Simulation summary

## La3Cu2Sn2 in Immm, (100)-oriented surface, 8.8 Å film
r²SCAN results
mean NN distance: 2.783 Å
film thickness measured between the outermost atomic centers: 7.161 Å
shortest interatomic distance: 2.447 Å

## CsAuC2 in P4/mmm, (110) surface, 6.7 Å film
HSE results
mean NN distance: 1.952 Å
film thickness measured between the outermost atomic centers: 3.297 Å
shortest interatomic distance: 1.236 Å

## Cd2SnO4 in Pbam, (110) surface, 9.7 Å film
HSE results
mean NN distance: 2.081 Å
film thickness measured between the outermost atomic centers: 8.154 Å
shortest interatomic distance: 1.980 Å

## Ag4In5 in C2/m, (100)-oriented surface, 5.0 Å film
GGA-PBEsol results
mean NN distance: 2.889 Å
film thickness measured between the outermost atomic centers: 4.698 Å
shortest interatomic distance: 2.828 Å

## Sc5PtAu4 in P4/mmm, (101)-oriented surface, 13.2 Å film
r²SCAN results
mean NN distance: 2.787 Å
film thickness measured between the outermost atomic centers: 12.44 Å
shortest interatomic distance: 2.629 Å

## ScCoC2, (100) thin film, about 12 Å thick, with Ni for the outermost Co
GGA-PBEsol results
mean NN distance: 1.731 Å
vertical height h between the lowest and highest atoms: 10.05 Å
nearest-neighbor distance between a substituted site and the rest of the film: 1.982 Å

## hafnium tungstate in P-3m1, two-dimensional structure, 1 layer
HSE06+D3 results
mean NN distance: 1.788 Å
vertical height h between the lowest and highest atoms: 6.954 Å
lattice parameter along the a axis: 5.864 Å

## WCoNi2 in I4/mmm, (100)-oriented surface, 7.0 Å film
GGA-PBEsol results
mean NN distance: 2.400 Å
film thickness measured between the outermost atomic centers: 5.183 Å
shortest interatomic distance: 2.351 Å

## NiCu in C2/m, (001)-oriented surface, 4.2 Å film
GGA-PBEsol results
mean NN distance: 2.413 Å
film thickness measured between the outermost atomic centers: 3.058 Å
shortest interatomic distance: 2.408 Å

## LaNiAgSi2 in P4/nmm, (100)-oriented surface, 8.3 Å film
r²SCAN results
mean NN distance: 2.520 Å
film thickness measured between the outermost atomic centers: 6.383 Å
shortest interatomic distance: 2.258 Å

## Y3Rh2Ag in P4/mmm, (110)-oriented surface, 9.6 Å film
r²SCAN results
mean NN distance: 2.860 Å
film thickness measured between the outermost atomic centers: 7.415 Å
shortest interatomic distance: 2.722 Å

## Cr4Ru in I4/m, (100)-oriented surface, 6.4 Å film
r²SCAN results
mean NN distance: 2.333 Å
film thickness measured between the outermost atomic centers: 5.328 Å
shortest interatomic distance: 2.224 Å

## Hf5Mn4Ga in P4/mmm, (110)-oriented surface, 6.7 Å film
r²SCAN results
mean NN distance: 2.749 Å
film thickness measured between the outermost atomic centers: 5.549 Å
shortest interatomic distance: 2.696 Å

## NbTi2Te6 in C2/m, two-dimensional structure, 2 layers
r2SCAN+D3(BJ) results
mean NN distance: 2.767 Å
vertical height h between the lowest and highest atoms: 10.49 Å
average interlayer spacing: 6.934 Å

## A-gadolinium sesquioxide, (0001)-oriented surface, 5.8 Å film
GGA-PBEsol results
mean NN distance: 2.303 Å
film thickness measured between the outermost atomic centers: 4.172 Å
shortest interatomic distance: 2.232 Å

## Ir2Co4Pt in Imm2, (100)-oriented surface, 6.5 Å film
GGA-PBEsol results
mean NN distance: 2.458 Å
film thickness measured between the outermost atomic centers: 5.214 Å
shortest interatomic distance: 2.399 Å